Computed values

According to HSE12, MoP (P3m1) has a density of states N(E) averaged over approximately EF ± 0.4 eV of 0.308 states/eV per atom.